Calculated properties

We ran r2SCAN on an O atom (bonded to 2 Ga and 1 Zn; 3.09 Å from the defect) at interstitial H (charge +1; as a hydroxyl; nearest metals Zn at 2.3 Å, Zn at 2.4 Å, Ga at 2.5 Å, Ga at 2.8 Å and In at 3.2 Å) in InGaZnO4 (amorphous, quench rate = 270 K/ps) (remark: such values missed their lab check; a learned potential made the glass) and found that its ¹⁷O quadrupole coupling constant (C_Q) is 4.69 MHz and its asymmetry parameter η of the electric field gradient tensor is 0.63.

When Mg migration by the vacancy mechanism in wurtzite GaN (P63mc) (path: the lowest for long-range travel within one plane, on Ga's site, paired with a vacancy of Ga, charge -4) is calculated with PBEsol (remark: the pair may not be bound; a rival form or path lies close; not checked against measurements), the migration volume (positive if pressure raises the barrier) is -2.4 Å^3, the slope of migration energy vs. tensile biaxial strain in the (001) plane is 53 meV/%, the lowest (signed) strain coefficient of the migration energy among orientations, under uniaxial tension along [100] is -49 meV/% and the largest (most positive) strain coefficient of the migration energy among orientations, under uniaxial tension along [100] is 117 meV/%.

We ran B2GP-PLYP-D3(BJ)//ωB97X-D3(BJ) on the gas-phase dissociative electron attachment e⁻ + SnH2(NCMe) → SnH(NCMe) + H⁻ (NCMe: acetonitrile) (remark: not checked against measurements) and found that its thermochemical onset at 0 K is 2.11 eV.

We ran ωB97X-D3(BJ) on the gas-phase abstraction MoH2Cp2 + CH3 → MoHCp2 + CH4 and found that its Hirshfeld stockholder charge on the first product's molybdenum atom is 0.36 e, its length of the new carbon–hydrogen bond in the second reaction product is 1.10 Å, its Mayer bond order of the new C-H bond in the second product is 1.00 and its Hirshfeld charge at the C center of the second product is -0.17 e.

We ran PBE0-D3(BJ)//ωB97X-D3(BJ) on gaseous RhOBr (name: bromooxorhodium) (remark: not checked against measurements; a ground state's spin is unsure) and found that its adiabatic IE is 9.65 eV.

We ran binary-encounter-Bethe (BEB) theory on Hartree-Fock orbitals with an ωB97M-V threshold on gaseous NiCl2(NH3) (name: amminedichloronickel) (remark: not checked against measurements; Hartree-Fock's electronic state may differ from DFT's) and found that its total EI cross section (100 eV) is 11.6 Å², its total EI cross section (200 eV) is 9.46 Å², its total EI cross section (500 eV) is 5.81 Å² and its total EI cross section (1000 eV) is 3.61 Å².

When a single aluminum atom on the (111) face of platinum is calculated with r²SCAN+rVV10 (remark: this method missed its lab check on barriers; the program warned about an electronic state), the ΔE_hop, easy direction is 0.263 eV.

We ran HSE06 on wurtzite GaN with 12.5% Zn and 12.5% Zr on the cation sublattice (stress-free, one quasi-random Ga36Zn6Zr6N48 cell) (remark: not checked against measurements) and found that its thickness-extensional coupling factor squared, k_t² is 6.5 %.

When the bond-breaking step that turns adsorbed TiH(NH2)F into adsorbed TiH(NH2) plus fluorine adatom on N/Ti-terminated TiN(100) is calculated with rev-vdW-DF2, the length of the breaking Ti-F bond in the transition state is 3.87 Å, the magnitude of the TS imaginary frequency with the slab atoms held fixed is 110 cm-1, the q_ads(TS), net Bader charge is -0.39 e and the ZPE correction to E_a,fwd is -0.01 eV.

When HfO2:(Y,Ta) in the polar Pca2₁ phase, on 6.25% and 6.25% of cation sites respectively ((001) film at +2% biaxial strain, one quasi-random Hf28Y2Ta2O64 cell) is calculated with r²SCAN+rVV10, the mean Bader charge on Y atoms is 2.26 e, the mean Bader charge on Hf atoms is 2.73 e, the mean Bader charge on Ta atoms is 3.03 e and the mean Bader charge on O atoms is -1.36 e.

When a magnesium-for-hafnium substitution complexed with a nitrogen-for-oxygen substitution in baddeleyite-type HfO2 (charge +2, spin 1/2, on the O site with 3 Hf at a mean 2.08 Å, about C1 symmetry, nucleus: Hf with 6 O at 2.00 to 2.26 Å and 1 N at 2.61 Å, 2.61 Å from the atom with the most spin) is calculated with PBEsol on HSE06 geometries (remark: the isotropic part lacks core polarization), the isotropic component of the ¹⁷⁷Hf hyperfine tensor is -7.79 MHz and the dipolar ¹⁷⁷Hf hyperfine coupling constant T (A∥ = a_iso + 2T) is 2.90 MHz.

We ran HSE06 on r²SCAN+rVV10 geometries on antipolar orthorhombic Pbca Hf0.5Zr0.5O2 with a scandium cation fraction of 6.25% and a compensating oxygen-vacancy concentration of 1.56% of O sites (clamped to the polar phase's (001) plane at -1% biaxial strain, in its own lowest orientation, one quasi-random Hf15Zr15Sc2O63 cell) (remark: not checked against measurements) and found that its film energy relative to the polar orthorhombic phase (Pca2_1) film is -14.1 meV per formula unit.